First-principles data

Measurements on Li0.5Fe2.5O4 (alloy, spinel) find a saturation moment per atom of 0.371 μB (extrapolated to 0 K). r2SCAN gives LiFe5O8 in F-43m a net magnetic moment μ of 1.07 μ_B/atom.
r2SCAN gives BaGa2As2 in I4/mmm a net magnetic moment μ of 0.00 μ_B/atom.
r2SCAN gives antiperovskite Co3PdN a net magnetic moment μ of 1.13 μ_B/atom.
r2SCAN+rVV10 gives high-temperature BaSiO3 a net magnetic moment μ of 0.00 μ_B/atom.
r2SCAN+rVV10 predicts that Zn(OH)2·3H2O in Cc, monoclinic has a net magnetic moment μ of 0.00 μ_B/atom.
r2SCAN+rVV10 predicts that CsYRh2Te6 in P-31m, trigonal has a net magnetic moment μ of 0.00 μ_B/atom.
PBE gives LiLaAl3 in I-4m2, tetragonal a net magnetic moment μ of 0.00 μ_B/atom.
HSE06 predicts that Cs2AgFeBr6 in Fm-3m, cubic has a net magnetic moment μ of 0.00 μ_B/atom.
r2SCAN predicts that cubic TaN has a net magnetic moment μ of 0.00 μ_B/atom.
r2SCAN+rVV10 gives half-Heusler ErNiSb in F-43m, cubic (remark: 4f moments left out) a net magnetic moment μ of 0.00 μ_B/atom.
r2SCAN+rVV10 gives FeGaS3 in Cmc2_1, orthorhombic a net magnetic moment μ of 0.00 μ_B/atom.
r2SCAN+rVV10 predicts that GdSbF6 in R3, rhombohedral has a net magnetic moment μ of 0.88 μ_B/atom.
PBE predicts that Be4P2O5F8 in C2, monoclinic has a net magnetic moment μ of 0.00 μ_B/atom.
rev-vdW-DF2 gives RbClO4 in Cmcm, orthorhombic a net magnetic moment μ of 0.00 μ_B/atom.
r2SCAN+rVV10 predicts that Li4Mn2N2S in I4/mmm has a net magnetic moment μ of 0.00 μ_B/atom.
r2SCAN predicts that BaPd2P2 in P4/mmm has a net magnetic moment μ of 0.00 μ_B/atom.